First-principles data

antiperovskite Sr₃PbO [Pm-3m], -1% biaxial strain in the (110) plane / HISS+SOC / strain energy per atom 2.144 meV per atom / average in-plane stress (tensile positive) -1.360 GPa
CaLaAuGa [F-43m] / GGA-PBEsol / K_0 60 GPa